RPBE//rev-vdW-DF2 gives CH₂CCHCCH* → CH₂CCHCC* + H* on Al/Cu-terminated η2-CuAl(001) (axes b < c < a) an E_a from the adsorbed reactant of 1.05 eV and a transition-state level on the energy profile, with the gas-phase reactant as zero of -0.84 eV.
r²SCAN predicts that iodine on the phosphorus site in ordered In₀.₂₅Al₀.₇₅P (P4̄3m, cubic) (alloy with ordered site occupancies) has a Bader charge of the I atom in charge state +2 of -0.74 e and a Bader charge of the I atom in charge state 0 of -0.82 e.
HSE06 gives a magnesium–sulfur defect pair (Mg_{C}–S_{C}) in carbon (C) (Fd3̄m, cubic) (charge +1, spin 1/2, about C3v symmetry, nucleus: S with 3 C at 1.75 Å and 1 Mg at 2.16 Å, part of the defect, 2.52 Å from the atom with the most spin) (remark: the isotropic part lacks core polarization) an isotropic hyperfine parameter a for ³³S of 281 MHz and a ³³S axial hyperfine coupling constant b (where A∥ = a + 2b) of 16.7 MHz.
ωB97M-V//ωB97X-D3(BJ) gives the entrance-channel complex of gas-phase protonolysis, MoOCl₃ + (CH₃)₃CNH₂ → MoO((CH₃)₃CNH)Cl₂ + HCl (total electron spin 1/2) (remark: not checked against measurements) an enthalpy minus the summed enthalpies of the isolated reactants, all at 298 K of -149.7 kJ mol⁻¹.
CCSD(T)//ωB97X-D3(BJ) gives the gas-phase dissociative electron attachment e⁻ + GeCl2(OEt) → GeCl2⁻ + OEt (remark: not checked against measurements; a structure keeps a stray imaginary mode) a thermodynamic threshold (T = 0 K) of 0.33 eV.
r²SCAN-D4//ωB97X-D3(BJ) predicts that the gas-phase oxidative addition Pt(CH2CHCH2)2 + HBr → PtH(CH2CHCH2)2Br (remark: the same calculation in ωB97M-V missed its lab check on activation energies) has a singlet TS enthalpy relative to isolated reactants (T = 298 K) of 31.5 kJ mol⁻¹.
r²SCAN gives an In atom (bonded to 6 O; 2.50 Å from the defect) at interstitial H (charge +1; as a hydroxyl; nearest metals In at 2.5 Å, In at 2.5 Å, In at 2.7 Å, Zn at 3.0 Å and In at 3.3 Å) in amorphous In-Ga-Zn oxide (In:Ga:Zn = 2:1:2) (remark: not checked against measurements; a learned potential made the glass; without the cell's charged background, about 0.2 eV higher per unit of positive charge; with the core hole its sign may differ) an In 1s binding energy shift in the initial-state approximation, relative to the In mean in the pristine film of 0.00 eV and an initial-state In 1s core-level binding energy shift relative to the same atom in the defect-free structure of 0.27 eV.
PBE0-D3(BJ)/SMD//B3LYP-D4 predicts that the aqueous cleavage of the Si-Sb bond of SiF3-SbH2 (a cluster model of antimony-doped silicon) by water (microsolvated by 3 additional waters, in pure water, associative channel) (remark: this method missed its lab check; the change with temperature is unreliable) has a lg(k/s⁻¹) per bond from Eyring theory in pure H2O at 80 °C of 2.5 and a lg(k/s⁻¹) per bond from Eyring theory in pure H2O at 160 °C of 3.1.
HSE06 on r²SCAN geometries predicts that an O atom (bonded to 1 In and 2 Ga at 1.86 to 2.11 Å) in amorphous In-Ga-Zn oxide (In:Ga:Zn = 1:4:1) (defect-free, quenched sample 6) (remark: such values missed their lab check; a learned potential made the glass) has a NQCC C_Q for ¹⁷O of 6.02 MHz.
r²SCAN+rVV10 gives WF₆ adsorbed on low-cristobalite SiO₂(101) with a surface Cl density of 4.9 nm⁻² (0.61 intact molecules per nm²) a surface preparation energy (distortion to the adsorption geometry) of 0.01 eV, an adsorbate distortion energy of 0.00 eV, an interaction energy of the deformed adsorbate and surface of -0.32 eV and a nonlocal vdW term of the adsorption energy of -0.22 eV.
LDA gives the anatase polymorph of TiO₂ with substitution of 1 Ti by Sb and 1 O by N in every 16 formula units (minimum-energy configuration among those sampled, fully optimized, Pm symmetry, axes as in undistorted anatase, ordered a ≤ b) (remark: the same calculation in PBEsol on the r2SCAN+rVV10 structure missed its lab check) an ε_∞,aa of 6.65, an ion-clamped dielectric constant along b of 6.80 and a high-frequency dielectric constant along c of 6.28.
r²SCAN ΔSCF gives an In atom (with a share of the trapped electrons; neighbours O at 2.05, 2.13, 2.14 and 2.35 Å; nearest metal Ga at 3.27 Å; 1.92 Å from the defect) at an O vacancy (charge 0; the missing O was bonded to 2 In and 1 Ga; nearest metals In at 1.9 Å, In at 2.1 Å, Ga at 2.2 Å, In at 3.6 Å and In at 3.6 Å) in amorphous In-Ga oxide (In:Ga = 2:1) (remark: not checked against measurements; a learned potential made the glass; it may ionize in a larger cell) an E_B(In 3d) − ⟨E_B(In 3d, defect-free film)⟩ of -0.84 eV.
rev-vdW-DF2 gives H loss from cyclo[CH₂CH₂CH₂CH₂CH₂CH]* to the surface, giving cyclo[CH₂CH₂CH₂CH₂CHCH]* + H*, on Al/Ru-terminated RuAl(110) a transition-state C–H bond length for the bond being broken of 1.51 angstrom, an abs(ν_imag) at the TS, rigid slab of 737 cm^-1, a net adsorbate charge at the transition state from Bader analysis of -0.34 e and a zero-point energy contribution to the forward activation barrier of -0.09 eV.
a mean-field microkinetic model on r²SCAN+rVV10//rev-vdW-DF2 (worse than guessing on published processes) predicts that Ru growth on Ru(101̄5) by thermal ALD, half-cycle A: Ru(Me-amd)2(CO)₂, half-cycle B: O₂ (doses: 10 Pa for 2 s then 100 Pa for 10 s, with 5 s purges, Me-amd: N,N'-dimethylacetamidinate) (remark: this model missed its lab check; every site acts as a step edge in the model; the precursor already loosens a ligand as it lands; the model has no sink for the precursor's carbon, so any that stays limits growth; no sign that the precursor is stable; saturation is unsure, as dense layers rebuild the surface) has an upper temperature limit of the ALD window (scanned from 50 to 400 °C) of 400 °C.
optB88-vdW//rev-vdW-DF2 predicts that the reaction AlH(CH3)2* → Al(CH3)2* + H* on Al-terminated θ-CuAl2(001) precovered with 2.2 dmap per nm² (1.83 nm² cell, dmap: 1-dimethylamino-2-propoxide) (remark: the same calculation in rev-vdW-DF2 missed its lab check on clean surfaces' barriers; the surface itself rearranges) has a transition-state energy relative to the separately adsorbed products of 0.47 eV and a transition-state level on the energy profile, with the gas-phase reactant as zero of -0.94 eV.
r²SCAN on r²SCAN+rVV10 geometries predicts that the adsorbed product of the step O-H* + InMe3 → O-InMe2* + CH4 on bixbyite-phase In₂O₃(111) after hydroxylation, with 3.4 OH/nm² in bridging positions (surface coverage 0.56 nm⁻²) (remark: the product may have lower forms) has an adsorbate-induced VL shift vs. the surface before adsorption of 0.26 eV.
RPBE ΔSCF on r²SCAN+rVV10 geometries predicts that a C atom (in C6MoO6; bonded to O and Mo; one of 2 alike) of reacted Mo(CO)6 (split into C5MoO5 (on Ta) and CO (on Ta)) on bare θ-TaN(0001), ending in Ta (surface coverage 1.12 nm⁻²) (remark: not checked against measurements; the surface is metastable, as it has a lower form; other products may be lower) has a C 1s core-level shift (work function of the adsorbate-free surface added) with respect to C bound to O and Mo in gaseous molybdenum hexacarbonyl of -2.66 eV.
harmonic transition-state theory on rev-vdW-DF2 predicts that the reaction Ni(CH₂CHCH₂)₂* → Ni(CH₂CHCH₂)(CH₂CCH₂)* + H* on Ni-terminated δ-Ni₂Si(100) (axes b < a < c) precovered with 8.6 SiCl per nm² (periodic surface cell of 1.05 square nanometres) (remark: this method missed its lab check on clean surfaces' barriers; the surface itself rearranges; the layer rearranges into a lower form than its reference; an adsorbed state may be short-lived; the layer has a lower arrangement that the search missed; the layer rearranges into a higher form than its reference, and a lower one may exist; the barrier may be too low, as DFT didn't follow the whole path) has a log10 of the reverse reaction rate per site in s⁻¹ at unit coverages and 300 °C of -17.0.
PBEsol ΔSCF on r²SCAN+rVV10 geometries gives a surface Ir atom (bonded to 9 Ir, and to Cl and Mo of the adsorbate; 0.1 Å above the adsorbate-free surface's top heavy atom) beside the adsorbed product of the step MoCl5 → MoCl4* + Cl* on adsorbate-free Ir(111) (surface coverage 0.98 nm⁻²) (remark: its lab check passed, but had no case like this; the product may have lower forms) a binding energy of the Ir 4f7/2 photoemission line (zero at the Fermi level, calibrated using one measured line) of 60.50 eV and a ΔBE(Ir 4f7/2) vs. the substrate peak of -0.30 eV.
LC-ωPBE-D3(BJ)/SMD//B3LYP-D4 gives the oxidative attack of HO₂⁻ on the Si–Si bond of the Si(OH)₃–SiH₂SiH₃ cluster model of Si in water (3 extra explicit H2O, [etchant] = 1 M, multistep oxidation pathway) (remark: this method missed its lab check) a Gibbs free energy barrier at 25 °C (largest rise from the reactants or any preceding minimum) of 64.2 kJ mol⁻¹ and a base-10 logarithm of the per-bond Eyring rate in s⁻¹ at 25 °C and an etchant concentration of 1 mol L⁻¹ of 1.5.
r²SCAN+rVV10 predicts that the reaction Ta-O + HCl → Ta-Cl + H-O of one molecule with one Ta-O bond in Ta₂O₅ (amorphous) (at one 1.92 Å Ta–O bond picked for a low product, with the attacked Ta bonded to 5 O, and the leaving O to 2 Ta at 132° to the bond, before the molecule arrives) (remark: a learned potential made the glass) has a Bader charge on the attacked Ta atom of 2.96 e and a q_Bader(leaving O) of -1.17 e.
HSE06 ΔSCF on r²SCAN+rVV10 geometries gives a B atom (in B2H6; bonded to 3 H, and to O and 2 Mg of the surface) of reacted B2H6 (rearranged) on clean MgO(100) surface (surface coverage 0.71 nm⁻²) (remark: its lab check passed, but had no case like this; other products may be lower) a binding energy E_b of the boron 1s level with respect to the vacuum level of the surface without adsorbates (calibrated to one measured line) of 194.78 eV.
r²SCAN+rVV10 predicts that a gain peak (mostly the Ge-H stretch of GeH bonded to three Ge) in the infrared difference spectrum (after less before, reacting groups only, field normal to the surface, 20 cm-1 line width) of the step AsH3(g) → AsH2* + H* (at the two atoms of one dimer (bare Ge and bare Ge)) on clean Si(001)-2×1, with its top two layers of Ge (slab model with a cell area of 2.4 nm²) (remark: not checked against measurements; the product may have lower forms) has a height-matched single-line IR intensity gained per simulation cell of 18 km/mol.
RPBE on r²SCAN+rVV10 geometries predicts that the Ru/o-ZrO₂/Ru stack in short circuit ((111)-oriented Pca2_1 film, (0001)-oriented metal) (6 cation planes thick, hcp Ru strained to fit the film, abrupt single-domain model, polarization counted from cubic fluorite, with 1 O removed for each outermost cation at its top interface, at the bottom electrode) (remark: the same calculation in r2SCAN+rVV10 missed its lab check; includes any change in the interface's bonding) has an electron barrier change ΔΦ_n upon polarization switching (away from the electrode minus toward it) of -0.25 eV.